YHf2Al4 (I4/mmm), +1.6% biaxial strain in the (001) plane, other dimensions held by BEEF-vdW (remark: doubtful: the average over energy may be far from the value at the Fermi level itself, and can even change the other way) -> mean density of states in a window of roughly ±0.2 eV centred on EF 0.804 states/eV per atom